First-principles data

## tetragonal CaIr2Ge2 in I4/mmm
r²SCAN results
E_f: -0.73 eV atom⁻¹

## cubic MnCu2Ga in Fm-3m
r²SCAN results
E_f: -0.15 eV atom⁻¹

## rhombohedral RbGeP in R3m
r2SCAN+D3(BJ) results
E_f: -0.35 eV atom⁻¹

## tetragonal Pb2VO4 in I4/mmm
DFT-LDA results
remark: doubtful: it includes the strain energy of another functional's geometry
E_f: -1.89 eV atom⁻¹

## trigonal InSiCN in P3m1
RPA@r2SCAN results
E_f: -0.15 eV atom⁻¹

## orthorhombic RuB2
r²SCAN results
E_f: -0.31 eV atom⁻¹

## tetragonal Hf3NbN4 in I4/mmm
optB88-vdW results
remark: doubtful: it includes the strain energy of another functional's geometry
E_f: -1.88 eV atom⁻¹

## monoclinic Pb6S5 in C2/m
DFT-LDA results
remark: doubtful: it includes the strain energy of another functional's geometry
E_f: -0.45 eV atom⁻¹

## TiIrRhAl in I-4m2
HSE results
E_f: -1.24 eV atom⁻¹

## cubic Nb3Rh in Pm-3n
r²SCAN results
E_f: -0.32 eV atom⁻¹

## rhombohedral Ru2Pt3 in R-3m
r²SCAN results
E_f: -0.02 eV atom⁻¹

## Cu2NiPbO4 in P2/m
GGA-PBEsol results
remark: not the ground state
E_f: -0.65 eV atom⁻¹

## monoclinic Zn2F3I in Cm
vdW-DF3-opt1 results
E_f: -1.80 eV atom⁻¹

## tetragonal CdAs2 in I4_122
r²SCAN results
E_f: -0.15 eV atom⁻¹
measured: formation enthalpy = -4.2 kcal/mol, or -0.0607 eV/atom (298 K)

## HfCo2Ag in P4/mmm
GGA-PBEsol results
E_f: -0.08 eV atom⁻¹

## orthorhombic TiRu3O8 in Immm
GGA-PBEsol results
E_f: -1.57 eV atom⁻¹

## tetragonal Au3SnBi2 in I4/mmm
optB88-vdW results
E_f: 0.00 eV atom⁻¹

## monoclinic ordered Sr0.25Ca0.75Ge in Cm
GGA-PBEsol results
E_f: -0.69 eV atom⁻¹

## hexagonal MoTaSe4 in P-6m2
HSE06+D3(BJ) results
E_f: -0.83 eV atom⁻¹

## hexagonal SrAg2Al3 in P6/mmm
PET-OMAD-S (machine-learned potential) results
E_f: -0.29 eV atom⁻¹

## TiNbAl4 in F-43m
r²SCAN results
E_f: -0.38 eV atom⁻¹

## tetragonal In2SeCl4 in I4/mmm
r²SCAN results
E_f: -0.66 eV atom⁻¹

## WNbRuCu in P2/m
HSE results
E_f: 0.09 eV atom⁻¹

## tetragonal VHg2 in I4/mmm
HSE results
remark: doubtful: the cell isn't fully relaxed
E_f: 0.02 eV atom⁻¹